Simulation summary

triclinic ordered Ge₀.₆₂₅Si₀.₃₇₅ [P1], In-on-Si substitution (In_{Si}) (site 3 of 3), substituted fraction x = 1/12 by DFT-PBEsol → cell parameter a 3.981 Å, lattice parameter b 6.857 Å, cell parameter along the c axis 6.882 Å, average distance from the dopant site to its 4 nearest neighbors 2.560 Å, ΔV_atom/V_atom 1.675 %
monoclinic Ga₂AlN₃ [Cm], neutral Ga vacancy (V_{Ga}) (site 1 of 4), cell size N_atoms = 24 by DFT-PBE → net spin magnetisation per cell 3 Bohr magnetons, highest spin moment of any atom 0.258 Bohr magnetons
rock-salt SrTe [Fm3̄m], As-on-Te substitution (As_{Te}), substituted fraction x = 1/16 by DFT (LDA) (remark: doubtful) → net spin magnetisation per cell 0.236 Bohr magnetons, highest spin moment of any atom 0.136 Bohr magnetons
rhombohedral AlBAs₂ [R3m], (112̄0) slab, 16.4 Å slab by DFT (LDA) → surface energy per unit area 0.7 J/m^2
orthorhombic CoNi₄Si₁₀ [Immm] by DFT-r2SCAN → density of states N(E) averaged over approximately EF ± 0.4 eV 0.197 states/eV per atom
tetragonal HfNbC₂ [P4/mmm] by DFT-PBEsol → volume 12 Å³ per atom
orthorhombic FeB₄, (0 1 0) slab, 7.9 Å slab by DFT-PBEsol (remark: doubtful) → surface energy per unit area 4.0 J/m^2
rhombohedral TaVC₂ [R3̄m], Pb-on-Ta substitution (Pb_{Ta}), substituted fraction x = 1/7 by MACE-MPA-0 (machine-learned potential) → energy of substitution 6.9 eV
cubic ordered LaMg₀.₇₅Zn₀.₂₅ [Im3̄m] by PET-MAD-S 1.6 (machine-learned potential) → incompressibility 34 GPa
tetragonal HfNi₂Si₂ [I4/mmm], (1 0 0) slab, 5.6 Å slab by PW91 (remark: doubtful: it includes the strain energy of another functional's geometry) → surface energy per unit area 2.2 J/m^2
monoclinic ordered Sn₀.₂Si₀.₈ [Cm], neutral O interstitial (Oᵢ), 30-site supercell, μ_Si at the Si-rich limit by vdW-DF-C09 (remark: doubtful: it includes the strain energy of another functional's geometry) → defect formation energy -3.1 eV
tetragonal Pd₅CdAs [P4/mmm], neutral Pd on the As site (Pd_{As}), cell size N_atoms = 28 by DFT-r2SCAN → mean outward displacement of first-shell atoms from the defect site 0.090 Å, maximum atomic displacement in the host lattice 0.090 Å
α-cristobalite-like CO₂, (0 0 1) slab, 5.6 Å slab by DFT-HSE06 → theoretical VBM–CBM gap 7.5 eV
rhombohedral In₄Te₃ [R3̄m] by r2SCAN+D4 (remark: doubtful) → density of states N(E) averaged over approximately EF ± 0.4 eV 0.425 states/eV per atom
orthorhombic PtNiSi₂ [Pmn2₁] by rVV10 (remark: doubtful: it includes the strain energy of another functional's geometry) → formation enthalpy -0.4 eV atom⁻¹
monoclinic HfZrS₂Se₂ [Cm], nanosheet, 1L nanosheet by DFT (LDA) → electron affinity (EA) 5.5 eV